K2CoAs2 in Cmcm
functional: r²SCAN+rVV10
formation energy: -0.30 eV per atom

Sr₂Na₂AsCl₃ in R-3m, no. 166
functional: r²SCAN+rVV10
formation energy: -2.03 eV per atom

GaInZnSe₄ in I-4, no. 82
functional: HSEsol
formation energy: -0.75 eV per atom

NbLiN₂ in R-3m, no. 166
functional: r²SCAN+rVV10
formation energy: -1.15 eV per atom

Hg₃Na₅ in I4/mcm, no. 140
functional: PBE
formation energy: -0.21 eV per atom

CuTb₂Ge₄O₁₂ in P-1, no. 2
functional: PBE
formation energy: -2.05 eV per atom

Tl2SrP4O12 in I-4
functional: r2SCAN
formation energy: -2.35 eV per atom

KTaS3 in Cmc21
functional: HSEsol
formation energy: -1.23 eV per atom